formula  symmetry  case  theory  mean atomic volume [Å^3/atom]
ScInN2  Pmn21  +1.6% uniaxial strain along [001]  MACE-MPA-0 (machine-learned potential)  15